First-principles data

Compound & Symmetry & Case & Functional & Remark & Surface energy [J/m^2] \\
\hline
indium selenide In$_{3}$Se & R$\bar{3}$m & (10$\bar{1}$0) slab, slab thickness = 6.8 Å & r2SCAN meta-GGA & - & 0.32 \\
SrCa2Zn2 & I4/mmm & (100) surface, 7.4 Å film & r2SCAN+SOC & doubtful: it includes the strain energy of another functional's geometry & 0.50 \\
zirconium cobalt germanide ZrCoGe & Pnma & (001) slab, slab thickness = 7.1 Å & DFT-LDA & doubtful: it includes the strain energy of another functional's geometry & 2.72 \\
rubidium tin indium chloride RbSnInCl$_{6}$ & P312 & (11$\bar{2}$0) slab, slab thickness = 3.5 Å & MS1 & doubtful: it includes the strain energy of another functional's geometry & 0.11 \\
RbAu2PSe4 & I222 & (001) surface, 13.1 Å film & TM & doubtful: it includes the strain energy of another functional's geometry & 0.19 \\
intermetallic BaCd$_{2}$ (110) surface & Imma & slab thickness = 6.6 Å & r2SCAN+rVV10+SOC & - & 0.78 \\
Ga5As3Sb2 & I-4m2 & (100) surface, 6.2 Å film & HISS & - & 0.70 \\
intermetallic Hf$_{5}$TaRu$_{6}$ (001) surface & Immm & slab thickness = 6.8 Å & DFT (PBEsol) & - & 2.40 \\
ordered AlP$_{0.4}$As$_{0.6}$ (100) surface & C2 & slab thickness = 4.4 Å & DFT-LDA & doubtful: it includes the strain energy of another functional's geometry & 1.64 \\
intermetallic Pt$_{3}$In (100) surface & I4/mmm & slab thickness = 6.1 Å & r2SCAN+SOC & - & 1.57 \\
Al$_{3}$B$_{2}$As$_{5}$ (100) surface & I$\bar{4}$m2 & slab thickness = 5.6 Å & r2SCAN meta-GGA & - & 0.92 \\
zirconium niobium carbide ZrNb$_{2}$C$_{3}$ & Immm & (010) slab, slab thickness = 6.8 Å & HSE12s+SOC & doubtful: it includes the strain energy of another functional's geometry & 1.60 \\
cobalt nickel selenide CoNi$_{2}$Se$_{4}$ & C2/m & (010) slab, slab thickness = 9.0 Å & OFR2 & doubtful: it includes the strain energy of another functional's geometry & 0.57 \\
intermetallic Hf$_{3}$Au$_{5}$ (110) surface & P4/mmm & slab thickness = 9.9 Å & DFT (PBEsol) & - & 1.42 \\
Ba$_{4}$N$_{2}$HBr (11$\bar{2}$0) surface & R$\bar{3}$m & slab thickness = 8.0 Å & HISS & doubtful: it includes the strain energy of another functional's geometry & 0.37 \\
intermetallic MgAg$_{8}$In$_{2}$ (100) surface & C2/m & slab thickness = 7.2 Å & SevenNet-0 (machine-learned potential) & - & 0.61 \\